Simulation summary

We ran PBEsol+D3(BJ) on the (010) surface of GeSiO4 in Cmmm (12.3 Å film) and found that its electron affinity χ is 5.54 eV.
We ran PET-OMAD-S (machine-learned potential) on S substituting for C (site 1 of 3) in ZrTa5C6 in P-3m1 (1 in 24) and found that its substitution energy E_sub is 0.90 eV.
We ran DFT-PBEsol on a neutral As-site vacancy (next to 4 Ga) in ordered Ga₀.₇₅Al₀.₂₅As in Pmm2, #25 (32-atom cell, from the pure elements) and found that its energy of formation is 3.38 eV.
We ran DFT (LDA) on Li₂GeWO₆ in R-3, #148 (remark: doubtful: it includes the strain energy of another functional's geometry) and found that its E_f is -2.34 eV/atom.
When Pb substituting for Ga in GaP in P3m1 (1 in 18) is calculated with DFT (r2SCAN), the substitution energy E_sub is 2.45 eV.
We ran DFT-PBE on a Si substitutional on Ga (site 4 of 4) in InGa₄AlSb₆ in P3m1, #156 (1 in 12) and found that its substitution energy E_sub is 1.10 eV.
We ran DFT (LDA) on a Zn substitutional on Hg in LaHg in P4/mmm, #123 (under +3% of biaxial strain in the (001) plane, 1 in 16) and found that its electronic DOS in a window of about ±0.4 eV centered on the Fermi energy is 1.061 states/eV per atom.
Measurements on Al (fcc, Fm-3m) find a mean surface energy of 1.14 J/m². We ran DFT (LDA) on the (001) surface of Al in Fm-3m (6.0 Å film) and found that its surface energy γ is 1.08 J m⁻².
When a CoFe(11-20) slab in P-6m2, #187 (6.2 Å film) is calculated with DFT-PBE (remark: doubtful), the ⟨d_NN⟩ is 2.348 Å, the film thickness measured between the outermost atomic centers is 4.726 Å and the shortest interatomic distance d_min is 2.313 Å.
Experimentally, Ag (phase not stated) has a work function of 4.64 eV (one particular crystal face). When a 2H-Ag(0001) slab (18.8 Å film) is calculated with RPBE, the WF is 4.27 eV.
When N substituting for O in rutile GeO2 in P42/mnm (1 in 16) is calculated with DFT-PBE, the total spin magnetic moment of the cell is 1 μ_B.
When RbK3Se2Br12 in P-4m2 is calculated with DFT-PBE (remark: doubtful: the cell and its end members may not have kept one structure), the enthalpy of mixing ΔH_mix from the Fm-3m end members K₂SeBr₆ and Rb₂SeBr₆ is 0.261 meV atom⁻¹.
We ran DFT (r2SCAN) on neutral Fe on the Co site in FeCoSi₄ in R-3m, #166 (24-atom cell) and found that its electronic DOS in a window of about ±0.4 eV centered on the Fermi energy is 0.610 states/eV per atom.
We ran r²SCAN+rVV10 on a neutral Sn interstitial in TaSnSe4 in P2/m (24-atom cell, from the pure elements) (remark: doubtful: it includes the strain energy of another functional's geometry) and found that its energy of formation is 0.90 eV.
When ZrV₂N₃ in P-3m1, #164 is calculated with DFT-PBEsol, the volume per atom is 9.5 Å^3/atom.
We ran DFT-PBEsol on MnP-type IrSi in Pnma and found that its electronic DOS in a window of about ±0.2 eV centered on the Fermi energy is 0.425 states/eV per atom.
When a RuAg₂(1 1 1) slab in Fm-3m, #225 (14.4 Å film) is calculated with DFT-PBEsol, the WF is 4.95 eV.
When ordered NiGe₀.₅Si₀.₅ in Pmc2₁, #26 is calculated with DFT-PBEsol, the electronic DOS in a window of about ±0.2 eV centered on the Fermi energy is 0.278 states/eV per atom.
When ZnAl₂ in Immm, #71 is calculated with MACE-MPA-0 (machine-learned potential), the E_f is 0.04 eV/atom.
When a (0001) thin film of SiO₂ (about 9 Å thick, with S for the outermost O) is calculated with PBE0@PBE, the calculated lowest direct bandgap is 4.904 eV.
When a Be₂MnCo(1 1 0) slab in Fm-3m, #225 (5.6 Å film) is calculated with optB88-vdW, the WF is 5.08 eV.
We ran hybrid DFT (HSE06) on a neutral O interstitial defect in Al₂NP in P3m1, #156 (under -2% of biaxial strain in the (0001) plane (on the ordered crystal's own axes), 36-atom cell) and found that its calculated energy gap between occupied and unoccupied states is 0.192 eV.
When a Si substitutional on P (site 2 of 5) in ordered Ga₀.₅Al₀.₅P₀.₆₂₅As₀.₃₇₅ in Cm, #8 (1 in 10) is calculated with MACE-MPA-0 (machine-learned potential), the substitution energy E_sub is 1.52 eV.
We ran DFT-PBEsol on neutral interstitial Hf in HfZrCN in R3m, #160 (28-atom cell) and found that its electronic DOS in a window of about ±0.4 eV centered on the Fermi energy is 0.270 states/eV per atom.